First-principles data

| Compound | Case | Method | Remark | Result |
|---|---|---|---|---|
| dangling bond of N3≡Ga• type near the SiO$_2$ interface with both polar faces of Al$_{0.25}$Ga$_{0.75}$N | 0.6 Å into the Al0.25Ga0.75N from interface 1, the metal face, (0001), of Al0.25Ga0.75N against SiO2, total charge +1, reaction: Ga-H + H on an anion → bare Ga + H2 | HISS | one path at one site in one model; not checked against measurements | reverse barrier 0.16 eV |
| Si-centred dangling bond with mixed Si₂O back-bonding near SiO$_2$ on Si-strained Si$_{0.75}$Ge$_{0.25}$(001) | 0.7 Å into the Si0.75Ge0.25 from interface 2, total charge -1, reaction: Si-H + H in a bond of the channel → bare Si + H2 | DFT-HSE06 | one path at one site in one model; the bonds that change differ from those named; the products have a lower arrangement; this method missed its lab check | reverse barrier 0.19 eV; reaction energy 0.86 eV |
| fluorinated α-Al2O3(0001), with 15.3 bridging F per nm² | etch step *AlF3 + HF(g) → *AlF3-F + H (on 1 O) (HF splitting its H-F bond), in-plane cell area of 1.37 nm² | RPBE//r2SCAN+rVV10 | not checked against measurements; a lower path may exist; a surface atom is also pulled from its site; the reacting atom has left the lattice | reverse barrier 4.09 eV |
| an O vacancy near the interface of amorphous Al2O3 on ZnO(11-20) | 3.8 Å into the ZnO from interface 1, total charge +1, reaction: H in the O vacancy → the vacancy + H on a nearby anion | DFT-r2SCAN | one path at one site in one model; the products have a lower arrangement; not checked against measurements | reverse barrier 1.21 eV; reaction energy 0.74 eV |
| clean Ge(001)-2×1 with −1.5% in-plane biaxial strain | reaction BH3(g) → BH2* + H* (dissociative adsorption) at the two atoms of one dimer (bare Ge and bare Ge), surface supercell of 2.48 nm² | HSE06-D3(BJ)//r2SCAN+rVV10 | r2SCAN+rVV10 missed its lab check on barriers; other bonds change too | reverse barrier 0.17 eV |
| fluorinated rutile GeO2(110), with 5.6 terminal F and 5.6 bridging F per nm² | etch step *GeF2 + HCl(g) → *GeF2-Cl + H (on 1 O) (HCl splitting its H-Cl bond), at a site with one Ge that starts bonded to O at 1.84, O at 1.84, O at 1.86, O at 1.86, F at 1.92 and F at 1.92 Å, 1.07 nm² cell | HSE06-D3(BJ)//r2SCAN+rVV10 | not checked against measurements; other bonds change too; sensitive to the slab's thickness; the product isn't quite the equation's | reverse barrier 0.42 eV |
| fluorinated anatase TiO2(001), with 4.7 terminal F per nm² | etch step *TiF + *O + HF(g) + H2O(g) → *TiF-F + *O-H + H2O(g) (HF splitting its H-F bond over TiF and O, with H2O as the proton's relay), cell area 1.28 nm² | rev-vdW-DF2//r2SCAN+rVV10 | not checked against measurements; a barrierless path may exist; a higher saddle may lie on the way; the saddle covers only a later part of the step; the saddle covers only part of the step | activation energy of the reverse reaction, measured from the adsorbed products 0.35 eV |
| otherwise H-covered Si(001)-2×1 | reaction BH3(g) → BH2* + H* (dissociative adsorption; BH2 goes to the Ge atom and H to the Si atom) at the two atoms of one dimer (bare Si and bare Ge), 2.36 nm² cell | ωB97M-V//r2SCAN+rVV10 | r2SCAN+rVV10 missed its lab check on barriers; other bonds change too | reverse barrier 0.22 eV |
| an O vacancy near the interface of amorphous Al2O3 on amorphous In3GaZn2O8 | 6.7 Å into the amorphous In3GaZn2O8 from interface 2, total charge 0, reaction: the O vacancy + H2 → 2 H on its cations | r2SCAN+rVV10 | one path at one site in one model; an end point may not be fully relaxed; more than one step, with one saddle converged; not checked against measurements | reverse barrier 0.73 eV |
| unsaturated bond on a Ga atom bonded to three As atoms, close to the interface of HfO$_2$ on GaAs(110) | 1.0 Å into the GaAs from interface 2, the lower (110) face of GaAs against HfO2, total charge +1, reaction: Ga-H + H on an anion → bare Ga + H2 | DFT-r2SCAN | one path at one site in one model; not checked against measurements | reverse barrier 0.50 eV |
| three-coordinated Si defect (2 × Si, 1 × O neighbors) near the interface of Si(001) with HfO$_2$ | 0.6 Å into the Si from interface 2, the lower (001) face of Si against HfO2, total charge 0, reaction: Si• + NH3 → Si-NH2 + H | RPBE | one path at one site in one model; the bonds that change differ from those named; the released atom ends up bonded, not free; not checked against measurements | reverse barrier 0.35 eV |
| clean GaN(0001) with a 2×2 Ga-adatom reconstruction | reaction SiH4(g) → SiH3* + H* (dissociative adsorption; SiH3 goes to the Ga adatom and H to the Ga rest atom) at an adatom and the nearest rest atom (bare Ga and bare Ga), surface supercell of 1.05 nm² | r2SCAN+rVV10 | this method missed its lab check on barriers; other bonds change too; the product isn't quite the equation's | reverse barrier 1.13 eV |